ScWRu (Imma) by MACE-MPA-0 (machine-learned potential) → Hill shear modulus 63.12 GPa, aggregate Young's modulus Y (VRH) 170.7 GPa, Poisson's ratio νH in the Hill approximation 0.352, speed of sound (longitudinal, polycrystalline) 5.162 km s⁻¹, transverse sound velocity vt of the polycrystalline aggregate 2.465 km s⁻¹, θD from elastic constants 317.4 K
Cu2Nb2SeS5 (#8) by SevenNet-0 (machine-learned potential) → Hill shear modulus 23.77 GPa, aggregate Young's modulus Y (VRH) 64.55 GPa, Poisson's ratio νH in the Hill approximation 0.358, speed of sound (longitudinal, polycrystalline) 4.477 km s⁻¹, transverse sound velocity vt of the polycrystalline aggregate 2.106 km s⁻¹, θD from elastic constants 273.8 K